Simulation summary

With rev-vdW-DF2, we obtain for cubic TaTcIrAl(110) surface (F-43m) (8.7 Å film) a density of electronic states g(E) within roughly 0.2 eV on either side of the Fermi level of 0.557 states/eV per atom.